First-principles data

cyclo-C(CH2CH3)CH2CH2CHCH adsorbed on Ir(100); r2SCAN+rVV10//rev-vdW-DF2 (remark: the same calculation in rev-vdW-DF2 missed its lab check); formation energy (against CH4(g) and H2(g)): 4.64 eV